crystal, system, method, remark, result
am-Al2O3 with a surface OH concentration of 7.2 per nm², "surface Al atom (bonded to 4 O, and to Si of the adsorbate; 1.6 Å below the adsorbate-free surface's top heavy atom) beside reacted SiCl2 (turned into Cl2HOSi (with OH from the slab, on Al)), adsorbed at an areal density of 0.90/nm²", PBEsol ΔSCF on r2SCAN+rVV10 geometries, "its lab check passed, but had no case like this; one small patch, and a learned potential made the glass; the surface is metastable, as it has a lower form; other products may be lower", ΔBE(Al 2p3/2) vs. the substrate peak -0.18 eV
pristine NiAl (110) facet, "Al atom (bonded to 3 C, and to 2 Ni and Al of the surface) of intact adsorbed AlMe3, adsorbed at an areal density of 1.08/nm²", RPBE ΔSCF on r2SCAN+rVV10 geometries, "its lab check passed, but had no case like this", ΔBE(Al 2p3/2) vs. the substrate peak -0.06 eV
pristine RuAl (110) facet, "surface Al atom (bonded to 6 Ru and 4 Al, and to I of the adsorbate; level with the adsorbate-free surface's top heavy atom) beside reacted SiH2I2 (split into SiH (on Ru), H (on Ru), I (on Ru) and I (on Al and Ru)), adsorbed at an areal density of 1.00/nm²", r2SCAN ΔSCF on r2SCAN+rVV10 geometries, "its lab check passed, but had no case like this; other products may be lower", ΔBE(Al 2p3/2) vs. the substrate peak 0.74 eV; Al 2p3/2 BE shift from the substrate line (initial-state part only) 0.84 eV; final-state contribution to the Al 2p3/2 core-level shift relative to the substrate peak -0.10 eV